Simulation summary

| Crystal | Space group | Theory | Result | lab value |
|---|---|---|---|---|
| CuNiGa$_{4}$S$_{8}$ | C2 | r²SCAN | ρ 3.86 g/cm^3; cohesive energy 3.78 eV atom⁻¹ | - |
| Li$_{2}$Ni$_{3}$MnO$_{8}$ | R$\bar{3}$m | r²SCAN | ρ 4.74 g/cm^3; cohesive energy 4.64 eV atom⁻¹; D(E$_{F}$) 0.302 per eV per atom | - |
| CaSi2 | I41/amd | r²SCAN | ρ 2.62 g/cm^3; E$_{hull}$ (compound itself excluded from the hull) 29 meV atom⁻¹; D(E$_{F}$) 0.25 per eV per atom | density 2.58 g/cm³ (α-ThSi2 type, high-pressure high-temperature synthesised form, X-ray diffraction) |
| CuMnVO4 | Cmcm | r²SCAN | ρ 4.86 g/cm^3; E$_{hull}$ (compound itself excluded from the hull) 30 meV atom⁻¹; cohesive energy 5.29 eV atom⁻¹ | - |
| NiRuTaTe2 | P21 | r2SCAN+rVV10 | ρ 9.71 g/cm^3; cohesive energy 5.35 eV atom⁻¹; D(E$_{F}$) 0.515 per eV per atom | - |
| ordered Mg$_{0.5}$Cd$_{0.5}$Te$_{0.25}$S$_{0.75}$ | Pmc2$_{1}$ | r2SCAN+rVV10 | ρ 3.99 g/cm^3; E$_{hull}$ (compound itself excluded from the hull) 63 meV atom⁻¹; cohesive energy 3.37 eV atom⁻¹ | - |
| LiPrOSe | P4/nmm | PBE | ρ 5.33 g/cm^3; E$_{hull}$ (compound itself excluded from the hull) -4 meV atom⁻¹ | - |
| FeCrV$_{2}$O$_{8}$ | Pmma | r2SCAN+U | ρ 3.99 g/cm^3; E$_{hull}$ (compound itself excluded from the hull) 5 meV atom⁻¹ | - |